Within MACE-MPA-0 (machine-learned potential), the (100) facet of NdIrSi3 [I4mm, No. 107] (8.4 Å film) is found to have a surface energy of 1.24 J/m2.

The (110) facet of TiNi2Ga [P4/mmm, No. 123] (8.5 Å film) was studied in DFT-r2SCAN, where its density of states within about 0.2 eV of the Fermi level equals 0.719 states/eV per atom.

Within DFT (LDA), the (110) facet of ZrTi2C3 [I4/mmm, No. 139] (6.7 Å film) (remark: doubtful: it includes the strain energy of another functional's geometry) is found to have a surface energy of 1.96 J/m2.

A neutral copper vacancy (site 1 of 7) in Cu14ZnGe [Amm2, No. 38] (48-atom cell) was studied in DFT-r2SCAN, where its mean outward shift of the defect site's first shell of neighbours equals -0.028 Å and its largest shift of a host atom equals 0.050 Å.

Within DFT-HSE06, Li2RaGeTe2Se2 [Fmm2, No. 42] is found to have a mean distance from Te to its 3 nearest neighbours of 2.725 Å.

A two-dimensional structure of zinc thioindate (ZnIn2S4) [R3m, No. 160] (2 layers) was studied in r²SCAN+D3(BJ) (remark: doubtful), where its work function equals 3.53 eV.

Within DFT-PBEsol, the (0001) surface of Na3ScBr6 [P-31c] (19.4 Å film) is found to have a mean distance to the nearest neighbour of 2.732 Å, a distance between the film's outermost nuclei of 16.43 Å and a shortest distance between two atoms of 2.565 Å.

Si substituting for As (site 2 of 5) in In4Al3P2As5 [P1] (1 in 10) was studied in DFT-HSE06 (remark: doubtful: it includes the strain energy of another functional's geometry), where its substitution energy equals 2.12 eV.

A neutral indium vacancy (site 4 of 4) in In4GaAl2N7 [Cm, No. 8] (28-atom cell, from the pure elements) was studied in DFT-r2SCAN, where its formation energy equals 5.98 eV.

Within DFT-r2SCAN, the (10-10) facet of Ca2Pd [P-62m, No. 189] (13.6 Å film) is found to have a mean distance to the nearest neighbour of 2.943 Å, a distance between the film's outermost nuclei of 12.56 Å and a shortest distance between two atoms of 2.761 Å.

Within DFT-HSE06, NdBiSbO4I [I4/mmm, No. 139] is found to have a magnetic moment of 0.38 μB/atom.

Within DFT-HSE06, IrCuIn4 [Fmmm, No. 69] is found to have a density of states within about 0.4 eV of the Fermi level of 0.415 states/eV per atom.